According to PBE+D3(BJ), a neutral native selenium interstitial (Seᵢ) in ordered InSe₀.₅S₀.₅ [P6̄m2] (biaxially strained by +0.8% in the (0001) plane, cell of 32 atoms) has a greatest distance moved by any host atom of 1.350 Å.
According to DFT (PBE), a neutral hydrogen interstitial defect (Hᵢ) in Hf₃GeO₈ [P4̄3m] (24-atom simulation cell) has a greatest distance moved by any host atom of 0.197 Å.